First-principles data

## polar orthorhombic (Pca21) HfO2 with Y on 6.25% of the cation sites and compensating vacancies on 1.56% of the O sites, (001) film at -1% biaxial strain, one quasi-random Hf30Y2O63 cell, single domain, axis 1 the long one and 3 along the polarization as counted from fluorite
r²SCAN results
remark: not checked against measurements
d33,f along the film normal: -2.26 pm/V

## Ce-alloyed polar Pca2₁ ZrO2 with Ce on 6.25% of cation sites, (111) film at -3% biaxial strain, one quasi-random Zr30Ce2O64 cell, single domain, axis 1 the long one and 3 along the polarization as counted from fluorite
r²SCAN results
remark: not checked against measurements
d33,f along the film normal: -7.49 pm/V

## polar orthorhombic HfO2 (space group 29) with cation-site Ba at 3.12% and compensating O vacancies on 1.56% of the O sublattice, (111) film at -3% biaxial strain, one quasi-random Hf31BaO63 cell, single domain, axis 1 the long one and 3 along the polarization as counted from fluorite
GGA-PBEsol results
remark: not checked against measurements
d33,f along the film normal: -4.12 pm/V

## wurtzite AlN co-doped with Mg (16.7% of cation sites) and Si (16.7% of cation sites), (0001) film at -1% biaxial strain, one quasi-random Al32Mg8Si8N48 cell, single domain
r2SCAN+rVV10 results
remark: this method missed its lab check
d33,f along the film normal: 3.37 pm/V